MgLaPd$_{2}$ (P4/mmm) by DFT (PBEsol) → lowest optical phonon at the zone centre (negative if imaginary) 70.44 cm⁻¹
AgInSTe (I2$_{1}$2$_{1}$2$_{1}$) by r2SCAN-L → hole mass (harmonic mean over directions) 0.231 m_e
ilmenite-type zinc metastannate (R-3) by HSE06 hybrid DFT → lowest optical phonon at the zone centre (negative if imaginary) 115.4 cm⁻¹
LuAuO$_{2}$ (P6$_{3}$/mmc) by DFT (PBEsol) (remark: doubtful: two programs disagree under PBEsol) → birefringence (extraordinary less ordinary index) -0.192